Formula & Space group & Case & Functional & Remark & Surface energy [J/m²] \\
\hline
quartz-type boron orthophosphate(11-24) surface & P3$_1$21 & - & r²SCAN & - & 1.04 \\
Sc3SeS2 & Immm & (103) surface & PBEsol & - & 0.55 \\
C3 Ga2 Ta5(01-12) surface & R-3m & - & r²SCAN & - & 2.09 \\
CaMg3O4 & Imm2 & (001) surface & r²SCAN & - & 1.01 \\
F4 Li2 Zn1(40-1) surface & C2/m & - & r²SCAN & - & 0.41 \\
β-lutetium orthoborate(10-17) surface & - & - & r²SCAN & - & 1.19 \\
Bi2 In1 O7 Ta1(011) surface & Imma & - & r²SCAN & - & 0.66 \\
As3 Ge1 Rh4(001) surface & Pm & - & r²SCAN & - & 1.12 \\
Nb1 O3 Pb1(211) surface & Imma & - & r²SCAN & perhaps lowered by a distortion & 0.63 \\
L12 PaIr$_3$(111) surface & - & - & r²SCAN & - & 2.30 \\
Ag1 Cs2 Nb1 Te4(011) surface & Fddd & - & r2SCAN+rVV10 & - & 0.20 \\
Ag2BiO3 & Pnn2 & (101) surface & r²SCAN & - & 0.62 \\